Calculated properties

hexagonal NbNi3 intermetallic (space group P63/mmc, hexagonal), (0001)-oriented surface, film thickness 4.3 Å | HSE03 | DOS within ~0.2 eV of E_F: 0.409 states/eV per atom
monoclinic Co2PdNi6 intermetallic (space group C2/m, monoclinic), neutral Co-on-Pd antisite defect (Co_Pd), 36-atom supercell, referenced to the pure elements | PBEsol | ΔE_f: -0.12 eV
Y2ScInN4 (space group Pmm2), Al substituting for In, 1 in 4 | OFR2 | calculated largest gap near E_F: 0.857 eV | calculated energy gap between occupied and unoccupied states: 0.857 eV
rhombohedral calcium sulfide Ca2S (space group R-3m, rhombohedral), neutral S vacancy defect (Vac_S), Ca-rich environment, 24 atoms per supercell | r2SCAN | ΔE_f: 0.44 eV
hexagonal tantalum digermanide (space group P6222, hexagonal) | TASK | DOS within ~0.4 eV of E_F: 0.278 states/eV per atom
rock-salt ZrN (space group Fm-3m), Li substituting for Zr, 12.5% Li | HISS | DOS within ~0.4 eV of E_F: 0.201 states/eV per atom
monoclinic cesium lead arsenide CsPbAs (space group Cm, monoclinic), K substituting for Cs (K_Cs), 1 in every 12 substituted | MACE-MPA-0 (machine-learned potential) | energy of substitution: 0.08 eV
ScCuGa2 (space group Cmcm), Pt substituting for Cu, 1 in 8 | PET-OMAD-S (machine-learned potential) | energy of substitution: -1.55 eV